DFT results

[HSE06 hybrid DFT] a Si vacancy near the interface of SiO2 on Si(001) (model 3), 2.1 Å into the Si from interface 1, at a site bonded to 4 Si (remark: one site in one model; one charge is only metastable; the defect moves or rebonds away from this site; includes a wider rearrangement of the stack; its rebonding leaves an atom further out short of a bond; this method missed its lab check): transition level above valence band of Si (+2/+1) = -0.10 eV, transition level below conduction band of Si (+2/+1) = 1.23 eV, transition level above valence band of amorphous SiO2 (+2/+1) = 3.32 eV, transition level below conduction band of amorphous SiO2 (+2/+1) = 4.15 eV, transition level above valence band of Si (-1/-2) = 1.45 eV, transition level below conduction band of Si (-1/-2) = -0.32 eV
[TASK] O vacancy near the interface of Hf0.5Zr0.5O2 on SiO2 on Si(001), 1.0 Å into the amorphous SiO2 from interface 4, the lower (001) face of Si against SiO2, at a site bonded to 2 Si (remark: one site in one model; one charge is only metastable; not converged with the cell's size; the same calculation in HSE06 missed its lab check): transition level above valence band of Si (+2/0) = -0.64 eV